crystal & symmetry & case & theory & lowest Γ-point phonon frequency excluding acoustic modes (imaginary reported as negative) [cm^-1] \\
\hline
Hg1 S6 Zn5 & P3m1, #156 & - & SevenNet-0 (machine-learned potential) & 28.83 \\
I3 N1 Tl6 & Fm$\bar{3}$m, #225 & - & PET-MAD-S 1.6 (machine-learned potential) & -107.0 \\
Ge3Si & R3m & +2.4% shear strain between [0001] and [11-20] & PBE & 68.42 \\
antiperovskite Ca3SnO & Pm-3m & +2.25% shear strain between [001] and [110] & PBEsol & 109.1 \\
Ni1 Pt1 Ru2 & P$\bar{6}$m2, #187 & - & PET-OMat-S (machine-learned potential) & 95.93 \\
rutile GeO2 & P42/mnm & +2.4% biaxial strain in the (001) plane & r2SCAN & 175.3 \\
Br2 Cs1 K1 & P$\bar{3}$m1, #164 & +1.5% biaxial strain in the (0001) plane, other dimensions held & PET-OMat-S (machine-learned potential) & 44.03 \\
tetragonal SiS2 & I-42d & - & PET-OMat-S+D3(BJ) (machine-learned potential) & 122.6 \\
Ga1 In3 Se2 Te2 & P3m1, #156 & -4.5% uniaxial strain along [1-100] & PBE+D3(BJ) & 15.07 \\
O6 Pb2 Sn1 Ti1 & P4/mmm, #123 & - & PBE & -205.6 \\
C2 Si1 Ti1 & P$\bar{4}$m2, #115 & - & PBE & 265.7 \\
C1 Sn1 & P6$_3$mc, #186 & - & PET-OMat-S (machine-learned potential) & 78.86 \\